Calculated properties

| Formula | Space group | System | Theory | Remark | Result |
|---|---|---|---|---|---|
| AgRhMg6 | #12 | substitutional Zn on the Mg site (13-fold site), on 1 of 24 sublattice sites | HISS | - | mean density of states in a window of roughly ±0.4 eV centred on E_F 0.269 states/eV per atom |
| CaH2F4 (010) | #70 | 5.0 Å thick | PET-MAD-S 1.6 (machine-learned potential) | - | surface energy 0.4 J/m^2 |
| Ca3N | #193 | neutral H interstitial defect, 24-site supercell | GGA-PBEsol | - | mean density of states in a window of roughly ±0.4 eV centred on E_F 0.511 states/eV per atom |
| ordered Sr2Mg0.5Zn0.5Sb2 | #8 | - | GGA-PBEsol | - | harmonic mean of the directional hole effective masses 0.286 m_0; shear modulus (VRH average) 19.80 GPa; Hill-averaged Young's modulus 49.89 GPa; frequency of the highest optical mode at Γ in the computed cell 265.2 cm-1; mixing enthalpy with respect to Cmc21 Sr2MgSb2 and Cmc21 Sr2ZnSb2 3.750 meV atom⁻¹; polycrystalline Poisson's ratio ν (Hill average) 0.260 |
| NiIr4 (10-11) | #166 | 7.0 Å thick | r²SCAN | - | surface energy 3.0 J/m^2 |
| SrOsO3 | C2/m | (001) surface, 4.1 Å film | HSE | doubtful: it includes the strain energy of another functional's geometry | surface energy 0.8 J/m^2 |
| GdSi | Pnma | (010) surface, 5.8 Å film | PBEsol+U | doubtful: it includes the strain energy of another functional's geometry | surface energy 1.3 J/m^2 |
| Mn3Co | Fm-3m | (110) surface, 7.9 Å film | HSE | doubtful: it includes the strain energy of another functional's geometry | surface energy 1.3 J/m^2 |
| Cd6HgSe7 | R3m | Mg substituting for Cd (site 4 of 6), 1 in 18 | r²SCAN | - | substitutional energy -1.4 eV |
| InGaAl4Sb6 | P1 | neutral Sb vacancy (site 5 of 6), 24-atom cell | TPSS | doubtful | total magnetic moment per cell 0.333 μB; maximum local spin moment 0.025 μB |
| Al4Mo11Nb | #121 | neutral antisite Nb on the Mo sublattice (site 1 of 3), 32-site supercell | r2SCAN+SOC | - | mean density of states in a window of roughly ±0.4 eV centred on E_F 0.384 states/eV per atom |
| ordered Mg0.4Cd0.6S | #44 | - | HSE | - | computed largest energy gap near the Fermi level 2.745 eV; computed HOMO-LUMO energy gap ΔE_HL 2.745 eV |